1. orthorhombic O5RhTiY in Pbam, No. 55: r2SCAN net magnetization 0.0 μB per atom
2. orthorhombic PtSnY in Pnma, No. 62: r2SCAN net magnetization 0.0 μB per atom
3. monoclinic AgF24Ga4K2Mg4NO in Pm, No. 6: r2SCAN net magnetization 0.0 μB per atom
4. rhombohedral AlMn3NaO8 in R-3m, No. 166: HSE06 (remark: the magnetic order is undecided) net magnetization 0.7 μB per atom
5. monoclinic Fe3Ni3Sb4 in C2/m, No. 12: r2SCAN+rVV10 (remark: the magnetic order is undecided) net magnetization 0.8 μB per atom
6. monoclinic InN5Ti3 in Cm, No. 8: r2SCAN net magnetization 0.0 μB per atom
7. AgMo(PO4)F2 in P21/m: r2SCAN+rVV10 net magnetization 0.0 μB per atom
8. LaScCo2C2 in P-4m2: PBEsol net magnetization 0.0 μB per atom
9. YAlMoN4 in I222: r2SCAN net magnetization 0.0 μB per atom
10. orthorhombic MnPr2Te5Tl in Pmmn, No. 59: r2SCAN (remark: 4f moments left out) net magnetization 0.0 μB per atom
11. Zr2AgSi in P4/n: r2SCAN (remark: the magnetic order is undecided) net magnetization 0.1 μB per atom
12. orthorhombic CaHf5Pd in Cmcm, No. 63: r2SCAN net magnetization 0.0 μB per atom